DFT results

Formula	Space group	Case	Theory	Remark	Density of states within about 0.4 eV of the Fermi level [states/eV per atom]
Ag2Ba	No. 65	Zn on the Ag site (Zn(Ag)), 1-in-16 replacement	HSE	doubtful	0.384